Computed values

Within r²SCAN, WTaTe8 (P422) (-1% axial strain in the [001] direction) is found to have a DOS within ~0.2 eV of E_F of 0.315 states/eV per atom. Within GGA-PBEsol, Ba2F2ClI (P4mm) (-0.5% axial strain in the [110] direction) (remark: without LO-TO splitting) is found to have an ω_max(Γ) of 275 cm^-1. Ge2SbAlS5 (P3m1) (P = 1 GPa) was studied in LDA, where its volume equals 19 Å³/atom. Within r²SCAN, tungsten monocarbide (WC) (P6_3mc) is found to have an a-axis lattice constant of 3.158 Å, a unit-cell edge length c of 11.76 Å, a theoretical density of 12.80 g/cm3, a mean nearest-neighbor separation of 2.000 Å, a shortest C–X distance (X in the first shell) of 1.992 Å and a d_max from C to its first coordination shell of 2.058 Å. As measured, WC (P-6m2) has a density of 15.7 g/cm³ (pore-free).